{"formula": "bare Ru(0001) versus bare amorphous Al2O3", "case": "initial uptake of bis(ethylcyclopentadienyl)ruthenium with no inhibitor, 10 Pa precursor partial pressure", "xc": "transition-state theory on r2SCAN+rVV10 (no better than guessing on published processes)", "remark": "this method missed its lab check on sticking probabilities; first steps on ideal surfaces, not a film's selectivity; one patch of a glass that a learned potential made; the limits are for a further step that takes 1 s or no time; this approach missed its lab check on selectivity; uptake on Ru(0001) may be too high; uptake on bare Al2O3 may be too high", "lower limit of log10 of the uptake rate on Ru(0001) over that on bare Al2O3 (150 °C)": 0.0, "lower limit of log10 of the uptake rate on Ru(0001) over that on bare Al2O3 (250 °C)": 0.0, "lower limit of log10 of the uptake rate on Ru(0001) over that on bare Al2O3 (350 °C)": 10.3, "upper limit of log10 of the uptake rate on Ru(0001) over that on bare Al2O3 (150 °C)": 20.2, "upper limit of log10 of the uptake rate on Ru(0001) over that on bare Al2O3 (250 °C)": 19.8, "upper limit of log10 of the uptake rate on Ru(0001) over that on bare Al2O3 (350 °C)": 19.4}